Formula	System	Functional	Remark	Result
clean TiN(100) surface	reaction Ru(EtCp)(NC4H4) → C11H12NRu* + H* (by C-H scission, on the surface's metal atoms; Ru(EtCp)(NC4H4) = (ethylcyclopentadienyl)(pyrrolyl)ruthenium) at a full inhibitor layer of bis(dimethylamino)dimethylsilane (bound by SiMe2(NMe2)2 → SiC4H12N* + C2H6N*; 1.1 per nm²), less one molecule per cell,, 1.78 nm² supercell	r2SCAN+rVV10	-	reacting C···H separation at the transition state 1.52 Å; reacting H···Ti separation at the transition state 2.05 Å; reacting C···Ti separation at the transition state 2.22 Å
amorphous HfO2 with 6.7 OH/nm²	reaction Ru(acac)3 → Ru(acac)2* + acac* (Ru(acac)3 = tris(acetylacetonato)ruthenium), 2.39 nm² periodic slab, gas held at 10 Pa	transition-state theory on optB88-vdW//r2SCAN+rVV10	r2SCAN+rVV10 missed its lab check on sticking probabilities; a higher saddle may lie on the way; a lower path may exist; one patch of a glass that a learned potential made; the saddle covers only part of the step; with estimated vibrations	log10 of the rate constant from the adsorbed state in s⁻¹ at 250 °C -5.1
W(110) (clean surface)	full inhibitor layer of aniline (bound by aniline → C6H6N* + ½ H2), surface cell area 1.48 nm², 2.7 molecules nm⁻²	rev-vdW-DF2//r2SCAN+rVV10	r2SCAN+rVV10 missed its lab check on layers' densities and losses	reaction energy per molecule, averaged over the layer -2.38 eV
Cu(111) (clean surface)	reaction HfCp(OMe)3 → Hf(C5H5)(OMe)2* + OMe* (HfCp(OMe)3 = (cyclopentadienyl)trimethoxohafnium) at a full inhibitor layer of acetylacetone (enol) (bound by Hacac → C5H7O2* + ½ H2; 2.7 per nm²), less one molecule per cell,, 1.48 nm² periodic slab, gas held at 10 Pa	transition-state theory on optB88-vdW//r2SCAN+rVV10	not checked against measurements; a lower path may exist; the inhibitors move aside, over an unknown barrier; the product can fall back, so it assumes a further step that takes 1 s; with estimated vibrations	common logarithm of the net per-site reaction rate in s⁻¹ at 150 °C, competition from other reactions ignored -14.9; common logarithm of the net per-site reaction rate in s⁻¹ at 250 °C, competition from other reactions ignored -15.2; common logarithm of the net per-site reaction rate in s⁻¹ at 350 °C, competition from other reactions ignored -15.4
Ru(0001) (clean surface)	reaction [C6H6N]* + HfCp2Me2 → Me* + [C6H6N]Hf(C5H5)2Me* (HfCp2Me2 = bis(cyclopentadienyl)dimethylhafnium) at a full inhibitor layer of aniline (bound by aniline → C6H6N* + ½ H2; 1.9 per nm²), less one molecule per cell,, 1.57 nm² supercell	rev-vdW-DF2//r2SCAN+rVV10	not checked against measurements	reaction energy from the separated reactants to the adsorbed products -1.55 eV
a-Si3N4 with an areal density of 4.3 per nm² for NH2 and 4.3 per nm² for NH	reaction N-H* + MoCp2H2 → N-MoH(C5H5)2* + H2 (MoCp2H2 = bis(cyclopentadienyl)dihydridomolybdenum) at a full inhibitor layer of acetic acid (bound by AcOH + NH2* → C2H3O2* + NH3; 4.3 per nm²), less one molecule per cell,, 1.16 nm² periodic slab, gas held at 10 Pa	transition-state theory on HSE06-D3(BJ)//r2SCAN+rVV10	not checked against measurements; a structure isn't fully relaxed; from a constrained structure, not a true saddle; its edge-sharing tetrahedra may be unusually reactive; one patch of a glass that a learned potential made; the slab has a lower form; with estimated vibrations	common logarithm of the net per-site reaction rate in s⁻¹ at 150 °C, competition from other reactions ignored -32.3; common logarithm of the net per-site reaction rate in s⁻¹ at 250 °C, competition from other reactions ignored -26.4; common logarithm of the net per-site reaction rate in s⁻¹ at 350 °C, competition from other reactions ignored -22.4
Si(100)-(2×1):OH,H (one pair per dimer, OH confined to one side of the dimer row)	reaction Si-H* + MoCl5 → Si-Cl* + MoHCl4, 1.18 nm² periodic slab, gas held at 10 Pa	transition-state theory on rev-vdW-DF2//r2SCAN+rVV10	this method missed its lab check on sticking probabilities; a lower path may exist; a lower, reacted state exists; includes a surface proton's move; with estimated vibrations	common logarithm of the net per-site reaction rate in s⁻¹ at 150 °C, competition from other reactions ignored -0.6; common logarithm of the net per-site reaction rate in s⁻¹ at 250 °C, competition from other reactions ignored 1.8; common logarithm of the net per-site reaction rate in s⁻¹ at 350 °C, competition from other reactions ignored 1.6; common logarithm of the net per-site reaction rate in s⁻¹ at 450 °C, competition from other reactions ignored 1.3
alpha-cristobalite SiO2(101) with 4.9 surface Si-H sites/nm²	reaction Si-H* + RuCp2 → Si-Ru(C5H5)* + CpH (RuCp2 = bis(cyclopentadienyl)ruthenium), 1.63 nm² periodic slab, gas held at 10 Pa	transition-state theory on ωB97M-V//r2SCAN+rVV10	r2SCAN+rVV10 missed its lab check on sticking probabilities	common logarithm of the net per-site reaction rate in s⁻¹ at 150 °C, competition from other reactions ignored -25.3; common logarithm of the net per-site reaction rate in s⁻¹ at 250 °C, competition from other reactions ignored -20.3; common logarithm of the net per-site reaction rate in s⁻¹ at 350 °C, competition from other reactions ignored -16.8; common logarithm of the net per-site reaction rate in s⁻¹ at 450 °C, competition from other reactions ignored -14.3
Mo(110), with half a layer of O in threefold hollows (2×1)	reaction Ru(tmm)(CO)3 → C7H5O3Ru* + H* (by C-H scission, on the surface's metal atoms; Ru(tmm)(CO)3 = tricarbonyl(trimethylenemethane)ruthenium), 1.12 nm² cell	optB88-vdW//r2SCAN+rVV10	r2SCAN+rVV10 missed its lab check on barriers; the saddle may be that of another motion	saddle-point energy relative to the isolated reactants 0.09 eV
wurtzite CoO(0001) with 5.7 bridging OH per nm² (a model of native cobalt oxide)	reaction MoCl5 → MoCl4* + Cl* at a full inhibitor layer of butanethiol (bound by BuSH + OH* → C4H9S* + H2O; 5.7 per nm²), 1.40 nm² periodic slab, gas held at 10 Pa	transition-state theory on r2SCAN+rVV10	not checked against measurements; a higher saddle may lie on the way; a surface atom is drawn up, over an unknown barrier; from a constrained structure, not a true saddle; its electronic state is in doubt; the inhibitors move aside, over an unknown barrier; the top is only an upper limit; the top may be a constrained point on the way into the layer; with estimated vibrations	log10(forward TOF / s⁻¹) at 400 °C, without the back reaction -11.1